r2SCAN run on AlGaIn2P4 (Cm, monoclinic), (100) in-plane biaxial strain of -3.6%, no out-of-plane cell relaxation finished: mean distance to the closest neighbouring atom = 2.361 Å, distance from indium to the closest atom in its first coordination shell = 2.453 Å, maximum first-shell bond length around indium = 2.510 Å
rVV10 run on diphosphorus trisulfide (P-1, triclinic), in the As2S3 lattice finished: mean distance to the closest neighbouring atom = 2.169 Å, ⟨d⟩ from the P site to its 3 NNs = 2.184 Å
r2SCAN run on HfLuSbO6 (P312, trigonal), in the LaHfSbO6 lattice finished: mean distance to the closest neighbouring atom = 2.081 Å, ⟨d⟩ from the Lu site to its 6 NNs = 2.396 Å
PBEsol run on cubic vanadium(IV) carbide, +2.25% shear, axes [110] and [001] finished: mean distance to the closest neighbouring atom = 2.058 Å, distance from vanadium to the closest atom in its first coordination shell = 2.058 Å, maximum first-shell bond length around vanadium = 2.058 Å